DFT results

K3B2Ta2NbO12 (space group Amm2, #38), neutral missing oxygen atom (v_O) (site 4 of 7), simulation box of 40 atoms
functional: GGA-PBEsol
net spin magnetic moment per cell: 1.926 μB

CuPt-ordered In2PAs (space group R3m), neutral P interstitial, 28-atom cell
functional: PBE+D4
net spin magnetic moment per cell: 0.929 μB
maximum local spin moment: 0.340 μB

GeS2 (space group C2/m), Al substituting for Ge, 1 in 12
functional: rVV10
remark: doubtful: it relaxed to a cell whose proportions differ from the given one's by over 8%
net spin magnetic moment per cell: 0.834 μB
maximum local spin moment: 0.081 μB

zinc-blende scandium(III) nitride, germanium substituting for nitrogen (Ge_N), 1 of 16 replaced
functional: GGA-PBE
net spin magnetic moment per cell: 0.999 μB
maximum local spin moment: 0.275 μB